At the DD-PBE0 level, one N atom replacing one O atom in amorphous In-Zn oxide (In:Zn atomic ratio 1:2) (remark: a learned potential made the glass; not checked against measurements, and a related check on crystals missed; a single hole may be bound too weakly) shows a σ(U) over sites of 0.61 eV.